DFT results

We ran GGA-PBEsol on Co2NCl [#156] (remark: doubtful: it includes the strain energy of another functional's geometry) and found that its formation energy from the elements is 0.0 eV atom⁻¹.
We ran SCAN on HfZr2SiO8 [#12] (remark: doubtful: it includes the strain energy of another functional's geometry) and found that its formation energy from the elements is -3.5 eV atom⁻¹.
When the tungsten nitride W4N3 [#139] is calculated with MS2 (remark: doubtful: it includes the strain energy of another functional's geometry), the formation energy from the elements is 0.1 eV atom⁻¹.
When intermetallic WNb2 [#69] is calculated with PET-OMat-S (machine-learned potential), the formation energy from the elements is 0.0 eV atom⁻¹.
When the lead hafnium tin oxide Pb2HfSnO6 [#107] is calculated with GGA-PBEsol, the formation energy from the elements is -2.0 eV atom⁻¹.
We ran MACE-MPA-0 (machine-learned potential) on the potassium nickel arsenide K2NiAs2 [#63] and found that its formation energy from the elements is -0.4 eV atom⁻¹.
We ran AM05 on the calcium ruthenium oxide CaRuO3 [#140] (remark: doubtful: it includes the strain energy of another functional's geometry) and found that its formation energy from the elements is -1.9 eV atom⁻¹.
We ran PBE+D3(BJ) on 1T-TaTe2 [#164] and found that its formation energy from the elements is -0.3 eV atom⁻¹.
When the yttrium scandium indium nitride YSc3InN5 [#160] is calculated with GGA-PBE (remark: doubtful: it includes the strain energy of another functional's geometry), the formation energy from the elements is -1.4 eV atom⁻¹.
When the barium aluminum telluride BaAl2Te4 [#97] is calculated with GGA-PBEsol, the formation energy from the elements is -0.9 eV atom⁻¹.
We ran PW91 on Mn6AuGaC2 [P4/mmm] (remark: doubtful: it includes the strain energy of another functional's geometry) and found that its formation energy from the elements is -0.1 eV atom⁻¹.
When intermetallic Zr3Ta3Ga4 [#38] is calculated with GGA-PBE, the formation energy from the elements is -0.4 eV atom⁻¹.